Simulation summary

crystal; symmetry; method; net magnetic moment μ [μ_B/atom]
MgBaSi; No. 62; DFT-r2SCAN; 0.00
VLiSe2; No. 164; DFT-r2SCAN; 0.50